Q: What does HSE06 on r²SCAN geometries give for an O atom (bonded to 1 In and 2 Ga; 2.83 Å from the defect) at an O vacancy holding one H (charge +1; as H on metal; the missing O was bonded to 1 In and 2 Ga; nearest metals Ga at 1.7 Å, In at 2.0 Å, Ga at 2.8 Å, Ga at 2.9 Å and Ga at 3.3 Å) in amorphous multicomponent oxide with In, Ga and Zn cations in a mole ratio of 2:3:1 (remark: such values missed their lab check; a learned potential made the glass)?
A: The NQCC C_Q for ¹⁷O is -6.43 MHz.